orthorhombic MoSSe3W [No. 26], two-dimensional (2D) nanosheet, 1 layer
functional: TASK
calculated energy band gap: 1.9 eV